First-principles data

## Ir4ZnB3 [Pmmm], (011) surface, ending in Zn over Ir, B, Ir and B
DFT (r2SCAN) results
workfunction: 4.73 eV